Calculated properties

interstitial hydrogen impurity just beneath the (111) face of palladium, 1.7 H/nm², most stable site at depth ≤ 2.15 Å by r2SCAN+rVV10 on rescaled rev-vdW-DF2 geometries (remark: the same calculation in rev-vdW-DF2 missed its lab check on pure metals) -> absorption energy (H taken from gaseous ½ H2, negative if exothermic) -0.27 eV, energy relative to H on the surface 0.42 eV
subsurface interstitial O under the ferromagnetic Co(0001) surface, 2.1 O/nm², most stable site at a depth of 2.15–4.3 Å by rev-vdW-DF2 (remark: this method missed its lab check on pure metals) -> absorption energy (O taken from gaseous H2O minus H2, negative if exothermic) 2.21 eV, energy relative to O on the surface 2.59 eV
subsurface interstitial B under the Si-terminated tetragonal MoSi2(112) surface, 1.2 B atoms/nm², most stable site up to 2.15 Å deep by rev-vdW-DF2 (remark: this method missed its lab check on pure metals) -> absorption energy (B taken from gaseous BH3 minus 3/2 H2, negative if exothermic) -0.58 eV, energy relative to B on the surface -0.71 eV
subsurface interstitial N in stepped Mo(321), 1.8 N/nm², most stable site at depth ≤ 2.15 Å by r2SCAN+rVV10 on rescaled rev-vdW-DF2 geometries (remark: the same calculation in rev-vdW-DF2 missed its lab check on pure metals) -> absorption energy (N taken from gaseous NH3 minus 3/2 H2, negative if exothermic) 0.88 eV, energy relative to N on the surface 1.59 eV
C incorporated interstitially just under the mixed Al–Rh termination of RhAl(110), 1.3 C/nm², most stable site at depth ≤ 2.15 Å by RPBE on rescaled rev-vdW-DF2 geometries (remark: the same calculation in rev-vdW-DF2 missed its lab check on pure metals) -> absorption energy (C taken from gaseous CH4 minus 2 H2, negative if exothermic) 4.24 eV, energy relative to C on the surface 0.94 eV
B incorporated interstitially just under the mixed Co–Si termination of CoSi(100), 1.3 B/nm², most stable site at depth ≤ 2.15 Å by RPBE on rescaled rev-vdW-DF2 geometries (remark: the same calculation in rev-vdW-DF2 missed its lab check on pure metals; the clean slab may be magnetic; a host atom moved far off its site; metastable, as a structure with a displaced host atom lies lower) -> absorption energy (B taken from gaseous BH3 minus 3/2 H2, negative if exothermic) 0.62 eV
N absorbed interstitially just under the Al-terminated RuAl(100) surface, 1.4 N/nm², most stable site at a depth of 2.15–4.3 Å by rev-vdW-DF2 (remark: this method missed its lab check on pure metals) -> absorption energy (N taken from gaseous NH3 minus 3/2 H2, negative if exothermic) 1.26 eV, energy relative to N on the surface 1.10 eV
oxygen interstitial in the subsurface region of θ-CuAl2(001) (Al-terminated), 1.4 O/nm², most stable site at a depth of 2.15–5 Å by RPBE on rescaled rev-vdW-DF2 geometries (remark: the same calculation in rev-vdW-DF2 missed its lab check on pure metals) -> absorption energy (O taken from gaseous H2O minus H2, negative if exothermic) -0.78 eV, energy relative to O on the surface 0.90 eV
H absorbed interstitially just under the Al-terminated Al3Ti(110) surface, 1.4 H/nm², most stable site at depth ≤ 2.15 Å by rev-vdW-DF2 (remark: this method missed its lab check on pure metals) -> absorption energy (H taken from gaseous ½ H2, negative if exothermic) 0.10 eV, energy relative to H on the surface 0.25 eV
interstitial hydrogen impurity just beneath the (110) face of tungsten, 1.8 H/nm², most stable site at a depth of 2.15–4.3 Å by RPBE on rescaled rev-vdW-DF2 geometries (remark: the same calculation in rev-vdW-DF2 missed its lab check on pure metals) -> absorption energy (H taken from gaseous ½ H2, negative if exothermic) 1.06 eV, energy relative to H on the surface 1.67 eV
subsurface interstitial H under the Ni/Si-terminated NiSi(111) surface, axes b < a < c, 1.3 H atoms/nm², most stable site 2.15 to 4.3 Å deep by rev-vdW-DF2 (remark: this method missed its lab check on pure metals) -> absorption energy (H taken from gaseous ½ H2, negative if exothermic) 0.85 eV, energy relative to H on the surface 1.48 eV
C absorbed interstitially just under the Si-terminated (111) surface of TiSi2 (C54), axes a < b < c, 1.5 C atoms/nm², most stable site 2.15 to 4.3 Å deep by r2SCAN+rVV10 on rescaled rev-vdW-DF2 geometries (remark: the same calculation in rev-vdW-DF2 missed its lab check on pure metals; the clean surface is partly reconstructed) -> absorption energy (C taken from gaseous CH4 minus 2 H2, negative if exothermic) 3.16 eV
interstitial hydrogen impurity just beneath the (0001) face of ruthenium, 1.7 H/nm², most stable site at depth ≤ 2.15 Å by rev-vdW-DF2 (remark: this method missed its lab check on pure metals) -> absorption energy (H taken from gaseous ½ H2, negative if exothermic) 0.46 eV, energy relative to H on the surface 1.07 eV
fluorine interstitial in the subsurface region of tetragonal WSi2(112) (Si-terminated), 1.2 F/nm², most stable site at depth ≤ 2.15 Å by RPBE on rescaled rev-vdW-DF2 geometries (remark: the same calculation in rev-vdW-DF2 missed its lab check on pure metals) -> absorption energy (F taken from gaseous HF minus ½ H2, negative if exothermic) 2.81 eV, energy relative to F on the surface 4.46 eV
interstitial oxygen impurity just beneath the (111) face of iridium, 1.7 O/nm², most stable site at depth ≤ 2.15 Å by r2SCAN+rVV10 on rescaled rev-vdW-DF2 geometries (remark: the same calculation in rev-vdW-DF2 missed its lab check on pure metals) -> absorption energy (O taken from gaseous H2O minus H2, negative if exothermic) 3.43 eV, energy relative to O on the surface 2.96 eV
subsurface interstitial H under the Al(111) surface, 2.0 H atoms/nm², most stable site up to 2.15 Å deep by rev-vdW-DF2 (remark: this method missed its lab check on pure metals) -> absorption energy (H taken from gaseous ½ H2, negative if exothermic) 0.63 eV, energy relative to H on the surface 0.40 eV
subsurface interstitial N under the Al/Ni-terminated NiAl(110) surface, 1.4 N atoms/nm², most stable site 2.15 to 4.3 Å deep by rev-vdW-DF2 (remark: this method missed its lab check on pure metals) -> absorption energy (N taken from gaseous NH3 minus 3/2 H2, negative if exothermic) 1.94 eV, energy relative to N on the surface 1.48 eV
O incorporated interstitially just under the mixed Al–Ir termination of IrAl(110), 2.0 O/nm², most stable site at depth ≤ 2.15 Å by r2SCAN+rVV10 on rescaled rev-vdW-DF2 geometries (remark: the same calculation in rev-vdW-DF2 missed its lab check on pure metals) -> absorption energy (O taken from gaseous H2O minus H2, negative if exothermic) 3.37 eV, energy relative to O on the surface 3.78 eV
subsurface interstitial H under the Rh(111) surface, 1.8 H atoms/nm², most stable site up to 2.15 Å deep by r2SCAN+rVV10 on rescaled rev-vdW-DF2 geometries (remark: the same calculation in rev-vdW-DF2 missed its lab check on pure metals; the slab may have a lower magnetic state) -> absorption energy (H taken from gaseous ½ H2, negative if exothermic) 0.16 eV, energy relative to H on the surface 0.79 eV
subsurface interstitial P under the Si-terminated MnP-type RhSi(011) surface, axes b < a < c, 1.3 P atoms/nm², most stable site 2.15 to 4.3 Å deep by RPBE on rescaled rev-vdW-DF2 geometries (remark: the same calculation in rev-vdW-DF2 missed its lab check on pure metals; a whole plane shifted sideways, so it may depend on the slab's size; metastable, as a structure with a displaced host atom lies lower) -> absorption energy (P taken from gaseous PH3 minus 3/2 H2, negative if exothermic) 2.42 eV, energy relative to P on the surface 3.00 eV